Calculations on Fe1 Mg1 O10 Si4 (P4/ncc) with r²SCAN+U yield a formation energy of -2.88 eV per atom. Calculations on Cu1 Ho1 O8 W2 (P2/c) with DFT (r2SCAN) yield a formation energy of -2.48 eV per atom. With DFT (r2SCAN), we obtain for As4 Ca2 Y1 Zr1 (P2/m) a formation energy of -1.42 eV per atom. With DFT (r2SCAN), we obtain for Ir1 La2 Zn3 (Cm) a formation energy of -0.51 eV per atom.